Simulation summary

I⁻ production by DEA to gas-phase CH2I with CH2 as the neutral fragment; CCSD(T)//ωB97X-D3(BJ) (remark: not checked against measurements); thermodynamic energy threshold E_thr at 0 K: -0.20 eV
m-HfO2, C in an interstitial position (C_{i}), charge +1, spin 1/2, about C1 symmetry, nucleus: Hf with 7 O at 2.05 to 2.34 Å and 1 C at 2.32 Å, 2.32 Å from the atom with the most spin; DD-PBE0 on HSE06 geometries; net unpaired spin inside the atomic Voronoi polyhedron: -0.007 electrons
SiH2Br on the Si-terminated C49-TiSi2(021) surface (a < c < b); rev-vdW-DF2 (remark: this method missed its lab check); reaction energy to form it from the gases SiH4, HBr and H2: -1.77 eV
amorphous form of InGaZnO4, In atom (bonded to 6 O; 3.43 Å from the defect) at interstitial H (charge +1; as a hydroxyl; nearest metals Ga at 2.3 Å, Zn at 2.6 Å, In at 2.8 Å, In at 2.9 Å and In at 3.0 Å); LAK on r2SCAN geometries (remark: such values missed their lab check, which had only other elements; a learned potential made the glass; includes a lasting rearrangement of the glass); C_Q (e²qQ/h) of ¹¹⁵In: 133 MHz
the gas-phase dissociative ionization e⁻ + GeHEt2 → GeEt2⁺ + H + 2 e⁻; CCSD(T)//ωB97X-D3(BJ) (remark: not checked against measurements); thermodynamic energy threshold E_thr at 0 K: 10.02 eV
aqueous cleavage of the Si-H bond of Si(OSiH3)(SiH3)2-H (a cluster model of silicon's native oxide) by water, in neat water with 3 additional explicit waters, associative route; LC-ωPBE-D3(BJ)/SMD//B3LYP-D4 (remark: this method missed its lab check; the change with temperature is unreliable); base-10 logarithm of the per-bond Eyring rate (s⁻¹) in neat water at 80 °C: -2.4; base-10 logarithm of the per-bond Eyring rate (s⁻¹) in neat water at 160 °C: -1.1
clean TiN(100) surface, reaction Ru(chd)(CO)3 → C9H7O3Ru* + H* (by C-H scission, with the H going to the surface's N; Ru(chd)(CO)3 = tricarbonyl(1,3-cyclohexadiene)ruthenium), 1.16 nm² periodic slab model; r2SCAN+rVV10; newly formed H-N bond length in the product: 1.04 Å
aqueous silicon–hydrogen bond oxidation in the Si(SiH3)(SnH3)(OH)–H cluster model of SiGeSn with H2O2 as the oxidant, oxidation by a one-step mechanism, 1 mol dm⁻³ etchant, 3 explicit water molecules added; LC-ωPBE-D3(BJ)/SMD//B3LYP-D4 (remark: this method missed its lab check); G(reactant complex) − G(separated reactants) at 25 °C: 19.2 kJ/mol; G(TS) − G(separated reactants) at 25 °C for the step that forms Si–O and H–O, breaks Si–H and O–O and transfers 3 H: 184.4 kJ/mol; Gibbs free energy of the product complex relative to the separated reactants at 25 °C: -421.9 kJ/mol
isolated system of one neutral neon atom and one neutral lead atom, collision: head-on, energy: CM frame, electronic state: lowest found; scalar-relativistic ωB97M-V (remark: not checked against measurements; lacks spin-orbit coupling, which matters here); minimum interatomic separation R_min in a collision at 1 eV: 2.104 Å; minimum interatomic separation R_min in a collision at 3 eV: 1.839 Å; minimum interatomic separation R_min in a collision at 10 eV: 1.548 Å; minimum interatomic separation R_min in a collision at 30 eV: 1.291 Å; minimum interatomic separation R_min in a collision at 100 eV: 1.020 Å
Si, W at a substitutional site (W_{Si}), charge 0, spin 1, about Td symmetry, nucleus: Si with 3 Si at 2.36 Å and 1 W at 2.45 Å, 2.45 Å from the atom with the most spin, mean of 4 alike; PBEsol on HSE06 geometries; net unpaired spin inside the atomic Voronoi polyhedron: 0.043 electrons
W (Im-3m), step running along the [001] direction on the (110) facet, single-layer height, without reconstruction; LDA on rescaled PBEsol geometries (remark: the same calculation in r2SCAN+rVV10 missed its lab check); step energy per unit length normalized to that of the step along [1-11]: 1.41; isolated-ledge energy per unit length extrapolated from vicinal surfaces with 4.5–13.4 Å wide terraces: 302.1 meV/Å
the gas-phase ion-pair formation e⁻ + Hdmpd → CH3CCHC(CH2)CH3⁺ (rearranged) + CH3⁻ + e⁻, parent molecule: 2,4-dimethyl-1,3-pentadiene; ωB97M-V//ωB97X-D3(BJ) (remark: not checked against measurements); thermodynamic energy threshold E_thr at 0 K: 9.83 eV
an isolated pair of neutral Ni and Tc atoms, lowest electronic state found, relative to the separate atoms; scalar-relativistic MP2 (remark: not checked against measurements; less sure, as one determinant describes the pair poorly); V(r = 2 Å): -1.816 eV
reaction TiBr* → Ti* + Br* on Si-terminated TiSi(210) (axes b < c < a); harmonic transition-state theory on RPBE//rev-vdW-DF2; log10 of the forward rate constant in s⁻¹ at 200 °C: -0.1; log10 of the forward rate constant in s⁻¹ at 300 °C: 2.1; log10 of the forward rate constant in s⁻¹ at 400 °C: 3.6; log10(k_rev/s⁻¹) at 300 °C, per site at unit coverages: 11.2
methylated a-SiO2 (SiOCH model) with 2.8 Si-CH3 and 1.4 OH per nm², reaction O-H* + RuCpEt(CO)2 → O-RuEt(CO)2* + CpH (RuCpEt(CO)2 = dicarbonyl(cyclopentadienyl)(ethyl)ruthenium) at a full inhibitor layer of (dimethylamino)trimethylsilane (bound by SiMe3(NMe2) + H* → SiC3H9* + C2H7N; 0.7 per nm²), 10 Pa gas pressure, 1.45 nm² cell; transition-state theory on rev-vdW-DF2//r2SCAN+rVV10 (remark: not checked against measurements; one patch of a glass that a learned potential made; the slab may have a lower form; with estimated vibrations); common logarithm of the net per-site reaction rate in s⁻¹ at 150 °C, competition from other reactions ignored: -15.0; common logarithm of the net per-site reaction rate in s⁻¹ at 250 °C, competition from other reactions ignored: -12.0; common logarithm of the net per-site reaction rate in s⁻¹ at 350 °C, competition from other reactions ignored: -10.3
Si2Cl6 adsorbed on Si0.5Ge0.5(100)-(2×1), with one H on each dimer atom, coverage 0.82 per nm², intact; RPBE-D3//r2SCAN+rVV10 (remark: not checked against measurements; one random arrangement of the alloy); adsorption energy (negative if bound): -0.46 eV